According to SevenNet-l3i5 (machine-learned potential), tetragonal MnFePd₂ (I4/mmm, no. 139) (remark: not the ground state; without LO-TO splitting) has a maximum zone-center phonon frequency (no LO-TO splitting) of 198 cm-1.
According to PET-MAD-S 1.6 (machine-learned potential), Ga6PAs2Sb3 (P1) (remark: without LO-TO splitting) has a maximum zone-center phonon frequency (no LO-TO splitting) of 326 cm-1.
According to SevenNet-0 (machine-learned potential), Y2CoPt3Si4 (P-4m2) (remark: without LO-TO splitting) has a maximum zone-center phonon frequency (no LO-TO splitting) of 376 cm-1.
At the GGA-PBEsol level, hexagonal NbNi₇ (P6̄m2, no. 187) (remark: without LO-TO splitting) shows a maximum zone-center phonon frequency (no LO-TO splitting) of 290 cm-1.
According to r2SCAN+D3(BJ), triclinic C₁₁H₇AuIN (P1̄, no. 2) (remark: without LO-TO splitting) has a maximum zone-center phonon frequency (no LO-TO splitting) of 3192 cm-1.
At the PET-OMat-S (machine-learned potential) level, rhombohedral TiCo₂Al₂ (R3m, no. 160) (remark: without LO-TO splitting) shows a maximum zone-center phonon frequency (no LO-TO splitting) of 334 cm-1.
According to r2SCAN+D3(BJ), CB4Cl6O (R3m) (at 1 GPa) (remark: without LO-TO splitting) has a maximum zone-center phonon frequency (no LO-TO splitting) of 2203 cm-1.
According to PET-OMat-S (machine-learned potential), rhombohedral LaY₄ (R3̄m, no. 166) (remark: without LO-TO splitting) has a maximum zone-center phonon frequency (no LO-TO splitting) of 128 cm-1.
According to HISS, cubic HfPdPtAl (F4̄3m, no. 216) (remark: without LO-TO splitting) has a maximum zone-center phonon frequency (no LO-TO splitting) of 237 cm-1.
At the PET-OMAD-S (machine-learned potential) level, triclinic Al₃In₃Se₂S₄ (P1, no. 1) (remark: without LO-TO splitting) shows a maximum zone-center phonon frequency (no LO-TO splitting) of 391 cm-1.
At the r2SCAN+D3(BJ) level, monoclinic C₅H₄Br₂OS₂ (C2/c, no. 15) (at 4 GPa) (remark: without LO-TO splitting) shows a maximum zone-center phonon frequency (no LO-TO splitting) of 3229 cm-1.
According to SevenNet-0 (machine-learned potential), UAu2 (Cmcm) (remark: doubtful: it relaxed to a cell whose proportions differ from the given one's by over 8%; without LO-TO splitting) has a maximum zone-center phonon frequency (no LO-TO splitting) of 110 cm-1.
At the GGA-PBEsol level, cubic Ba₂TiSnO₆ (Fm3̄m, no. 225) (-2.25% biaxial strain in the (001) plane) (remark: without LO-TO splitting) shows a maximum zone-center phonon frequency (no LO-TO splitting) of 799 cm-1.
According to SevenNet-l3i5 (machine-learned potential), tetragonal Y₄CPb₂ (I4/mmm, no. 139) (remark: without LO-TO splitting) has a maximum zone-center phonon frequency (no LO-TO splitting) of 417 cm-1.
According to rVV10, C20H10I8O4 (P-1) (remark: without LO-TO splitting) has a maximum zone-center phonon frequency (no LO-TO splitting) of 3111 cm-1.
At the GGA-PBEsol level, monoclinic Si₂CO₆ (C2, no. 5) (+0.5% biaxial strain in the (001) plane) (remark: without LO-TO splitting) shows a maximum zone-center phonon frequency (no LO-TO splitting) of 1164 cm-1.